## initially bare Mo(110), after adsorbing 4.8 Br per nm², reaction HBr(g) → Br(surface) + 1/2 H2(g), 0.84 nm² cell
r2SCAN+rVV10 results
remark: this method missed its lab check
mean reaction energy (from zero up to this coverage): -2.55 eV

## Ru(0001), with a quarter layer of O in hcp hollows (2×2), after adsorbing 11.9 F per nm², reaction HF(g) → F(surface) + 1/2 H2(g), 1.01 nm² cell
r2SCAN+rVV10 results
remark: this method missed its lab check; a rebuilt layer, which a real surface needn't reach
mean reaction energy (from zero up to this coverage): 0.00 eV

## initially bare C-type (bixbyite) In2O3(111) after 2-for-1 substitution of Cl for O at 1.7 O sites per square nanometer, reaction O(surface) + Cl2(g) → 2 Cl(surface) + 1/2 O2(g), simulation cell with a 1.78 nm² cross-section parallel to the surface
HSE06//r2SCAN+rVV10 results
remark: not checked against measurements
mean reaction energy (from zero up to this coverage): -2.12 eV

## initially clean GaAs(110) after adsorption of 1.5 Cl atoms per nm², reaction Cl(g) → Cl(surface), simulation cell with a 1.35 nm² cross-section parallel to the surface
r2SCAN+rVV10 results
remark: this method missed its lab check on metals
mean reaction energy (from zero up to this coverage): -3.01 eV

## initially bare TiN(100), after adsorbing 11.2 F per nm², reaction HF(g) → F(surface) + 1/2 H2(g), 0.71 nm² cell
rev-vdW-DF2//r2SCAN+rVV10 results
remark: not checked against measurements; the slab may be too thin
mean reaction energy (from zero up to this coverage): -1.28 eV

## reorganized form of the bare monoclinic HfO2 (001) facet after HCl adsorption to a coverage of 11.4 nm⁻², reaction HCl(g) → HCl(surface, split or whole), simulation cell with a 1.05 nm² cross-section parallel to the surface
HSE06//r2SCAN+rVV10 results
remark: not checked against measurements; a rebuilt layer, which a real surface needn't reach
mean reaction energy (from zero up to this coverage): -1.05 eV
mean reaction energy (from 8.5 per nm² up to this coverage): -0.80 eV

## initially clean InP(110) after adsorption of 2.7 F atoms per nm², reaction HF(g) → F(surface) + 1/2 H2(g), simulation cell with a 1.47 nm² cross-section parallel to the surface
HSE06//r2SCAN+rVV10 results
remark: r2SCAN+rVV10 missed its lab check on metals; a rebuilt layer, which a real surface needn't reach
mean reaction energy (from zero up to this coverage): -0.41 eV

## originally bare (10-10) face of wurtzite-type ZnO after uptake of 8.9 HCl molecules per square nanometer, reaction HCl(g) → HCl(surface, split or whole), simulation cell with a 1.34 nm² cross-section parallel to the surface
RPBE//r2SCAN+rVV10 results
remark: not checked against measurements; a rebuilt layer, which a real surface needn't reach
mean reaction energy (from zero up to this coverage): -1.28 eV
mean reaction energy (from 6.0 per nm² up to this coverage): -1.10 eV

## initially bare Ni(100), after adsorbing 25.0 H per nm², reaction 1/2 H2(g) → H(surface), 0.96 nm² cell
RPBE//r2SCAN+rVV10 results
remark: r2SCAN+rVV10 missed its lab check; a rebuilt layer, which a real surface needn't reach; its electronic state is in doubt
mean reaction energy (from zero up to this coverage): -0.19 eV
mean reaction energy (from 16.6 per nm² up to this coverage): 0.18 eV

## initially bare β-Si3N4(10-10) surface after substitution of 3 F for each of 4.5 N atoms per nm², reaction N(surface) + 3/2 F2(g) → 3 F(surface) + 1/2 N2(g), simulation cell with a 1.32 nm² cross-section parallel to the surface
r2SCAN+rVV10 results
remark: not checked against measurements; a rebuilt layer, which a real surface needn't reach
mean reaction energy (from zero up to this coverage): -13.32 eV

## Br-exchanged Si(110):H (one H per top Si atom) with 2.4 H per nm² converted to Br, reaction H(surface) + 1/2 Br2(g) → Br(surface) + 1/2 H2(g), simulation cell with a 1.25 nm² cross-section parallel to the surface
rev-vdW-DF2//r2SCAN+rVV10 results
remark: r2SCAN+rVV10 missed its lab check on metals
mean reaction energy (from zero up to this coverage): -1.32 eV

## initially clean NiAl(110) after adsorption of 13.0 I atoms per nm², reaction I(g) → I(surface), simulation cell with a 0.92 nm² cross-section parallel to the surface
r2SCAN+rVV10 results
remark: this method missed its lab check; a rebuilt layer, which a real surface needn't reach
mean reaction energy (from zero up to this coverage): -1.98 eV

## initially bare amorphous InGaZnO4, after replacing 6.0 O per nm² by 2 F each, reaction O(surface) + F2(g) → 2 F(surface) + 1/2 O2(g), 1.16 nm² cell
r2SCAN+rVV10 results
remark: not checked against measurements; one patch of a glass that a learned potential made
mean reaction energy (from zero up to this coverage): -5.04 eV

## clean Al(110) surface after uptake of 1.1 O atoms/nm², reaction O(g) → O(surface), simulation cell with a 0.90 nm² cross-section parallel to the surface
RPBE//r2SCAN+rVV10 results
remark: r2SCAN+rVV10 missed its lab check
mean reaction energy (from zero up to this coverage): -6.48 eV

## clean Cu(100) surface after uptake of 11.8 Br atoms/nm², reaction Br(g) → Br(surface), simulation cell with a 1.01 nm² cross-section parallel to the surface
rev-vdW-DF2//r2SCAN+rVV10 results
remark: r2SCAN+rVV10 missed its lab check; a rebuilt layer, which a real surface needn't reach
mean reaction energy (from zero up to this coverage): -2.60 eV

## initially clean RuAl(110) after adsorption of 4.0 N atoms per nm², reaction NH3(g) → N(surface) + 3/2 H2(g), simulation cell with a 1.00 nm² cross-section parallel to the surface
r2SCAN+rVV10 results
remark: this method missed its lab check; r2SCAN+rVV10's magnetism here may be an artefact
mean reaction energy (from zero up to this coverage): 0.08 eV